DFT results

When 10 µm of 3C-GaN, doped to 7e15 cm⁻³ is calculated with VASP (PBE), the breakdown voltage is 738 V, the log10 of the tunnelling current at breakdown is -4.55 A/cm², the electrons' drift velocity at breakdown is 1.21 10⁷ cm/s and the holes' ionisation threshold is 2.93 eV.